Calculated properties

Within rev-vdW-DF2, the S adatom on Rh(100) (S coverage 1.7 atoms/nm², lowest-energy site) is found to have a smallest of the three sulfur vibration frequencies in the rigid-lattice approximation of 228 1/cm, a S vib. freq. (fixed host, 2nd highest of 3 modes) of 228 1/cm and a S vibrational frequency (highest of three modes, frozen lattice) of 272 1/cm.
an excess sulfur atom in a-Ru$_{50}$Ta$_{50}$ (in one cell, at the most stable site, with nearby atoms Ta 2.38, Ru 2.39, Ta 2.40, Ta 2.54, Ta 2.57, Ru 2.58, Ta 2.74, Ta 2.85 Å away) was studied in r²SCAN (remark: a learned potential made the glass), where its lowest of the three local vibrational mode (LVM) frequencies of S in the frozen host equals 229 1/cm, its intermediate of the three vibrational eigenfrequencies of the S atom in a static host equals 300 1/cm and its S vibrational frequency (frozen host, highest of three modes) equals 424 1/cm.
an extra S atom in amorphous Ti42Si8N50 (in one cell, at the most stable site, with nearby atoms Ti 2.35, Ti 2.40, Ti 2.46, Ti 2.48, Si 2.61 Å away) was studied in r²SCAN (remark: a most stable site has a host atom moved to another place, and a lower one may have been missed; a learned potential made the glass), where its lowest of the three local vibrational mode (LVM) frequencies of S in the frozen host equals 254 1/cm, its intermediate of the three vibrational eigenfrequencies of the S atom in a static host equals 326 1/cm and its S vibrational frequency (frozen host, highest of three modes) equals 368 1/cm.